Calculated properties

[HSE06-D3(BJ)//r²SCAN+rVV10] α-cristobalite SiO2(101) with 4.9 single silanols per nm², reaction O-SiMe3* + AlMe3 → O-AlMe2* + SiMe4 (inhibitor's displacement; following O-H* + SiMe3(NMe2) → O-SiMe3* + HNMe2; the grafted Si is bonded to one O of the surface), 1.63 nm² cell (remark: not checked against measurements): activation energy with respect to the adsorbed reactant = 2.30 eV, ΔETS with reactants at infinite separation as reference = 1.07 eV, backward barrier from the adsorbed products = 2.43 eV